DFT-r2SCAN predicts that cubic Pt7Sb (Fm-3m) has a ħω_max of 22 meV.

PBEsol+SOC predicts that NiGaSn (F-43m) has a ħω_max of 28 meV.

DFT-r2SCAN predicts that Zr4Al11Ge (Pmmm) has a ħω_max of 46 meV.

PBEsol+SOC gives tetragonal Pt5MgAs (P4/mmm) a ħω_max of 36 meV.

DFT-r2SCAN gives Ta4C3 (R3m) a ħω_max of 88 meV.

DFT-r2SCAN predicts that rock-salt ScSb has a ħω_max of 30 meV.

DFT-r2SCAN gives Heusler Rh2CuSn (Fm-3m) a ħω_max of 30 meV.

DFT-r2SCAN predicts that tetragonal Ti3Si2 (P4/mbm) has a ħω_max of 57 meV.